First-principles data

## orthorhombic AmBr2 (americium dibromide) (Pnma)
r2SCAN+rVV10 results
volume per atom: 32.4 A^3/atom

## orthorhombic CsSb (cesium monoantimonide) (P212121)
r2SCAN+rVV10 results
44 component of the elastic stiffness tensor in Voigt notation: 5.1 GPa
55 component of the elastic stiffness tensor in Voigt notation: 8.6 GPa
66 component of the elastic stiffness tensor in Voigt notation: 2.5 GPa

## triclinic C12H22Co5O14 (P-1)
r2SCAN+rVV10 results
44 component of the elastic stiffness tensor in Voigt notation: 12.0 GPa
55 component of the elastic stiffness tensor in Voigt notation: 31.1 GPa
66 component of the elastic stiffness tensor in Voigt notation: 18.7 GPa
14 component of the elastic stiffness tensor in Voigt notation: 1.3 GPa
15 component of the elastic stiffness tensor in Voigt notation: -21.3 GPa
16 component of the elastic stiffness tensor in Voigt notation: 1.7 GPa

## tetragonal Sr2Pt4SbAs3 (P-4m2)
DFT-r2SCAN results
real part ε_1 of the complex permittivity for 633 nm light: -3.0
imaginary relative permittivity (2nk) at 633 nm: 11

## Cs2AgF4 (I4/mmm)
DFT-r2SCAN results
11 component of the elastic stiffness tensor in Voigt notation: 58.9 GPa
12 component of the elastic stiffness tensor in Voigt notation: 23.4 GPa
13 component of the elastic stiffness tensor in Voigt notation: 23.3 GPa
33 component of the elastic stiffness tensor in Voigt notation: 61.7 GPa
44 component of the elastic stiffness tensor in Voigt notation: 7.6 GPa
66 component of the elastic stiffness tensor in Voigt notation: 14.0 GPa

## monoclinic RbEu(NH2)3 (C2/c)
DFT-r2SCAN results
volume per atom: 12.8 A^3/atom

## orthorhombic NaHgAsO4 (Cmcm)
DFT-r2SCAN results
hole effective mass along [010]: 1.2 m_e
effective hole mass along the crystallographic c axis: 1.3 m_e
a-axis hole effective mass: 5.0 m_e

## monoclinic Ca3ThPu2N6 (C2/m)
DFT-r2SCAN results
average QTAIM atomic volume of Ca: 12.6 Å³
average QTAIM atomic volume of Th: 18.6 Å³
average QTAIM atomic volume of Pu: 17.1 Å³
average QTAIM atomic volume of N: 16.3 Å³

## tetragonal TaNiIrPt (I-4m2)
DFT-r2SCAN results
imaginary part of the interband dielectric function at 3 eV: 25
imaginary part of the interband dielectric function at 5 eV: 11

## orthorhombic Co2Pt (Cmcm)
DFT-r2SCAN results
number of electrons in occupied 3d states per Co atom: 7.7
occupied Co 3d band centre relative to E_F: -2.74 eV
number of electrons in occupied 5d states per Pt atom: 9.0
occupied Pt 5d band centre relative to E_F: -4.04 eV

## monoclinic TlUBr5 (C2/c)
r2SCAN+U results
E_f: -1.42 eV atom⁻¹

## cubic HfTiMoNi (F-43m)
DFT-r2SCAN results
shortest Hf–Mo bond length: 2.73 Å
shortest Hf–Ni bond length: 2.73 Å
shortest Ti–Mo bond length: 2.73 Å